Computed values

MgZn2In2Se6 [P1], +2% biaxial strain in (100), no Poisson relaxation / DFT-HSE06 / average distance from each atom to its closest neighbor: 2.518 Å / shortest center-to-vertex distance in the Zn coordination polyhedron: 2.407 Å / first-shell Zn bond distance (max.): 2.588 Å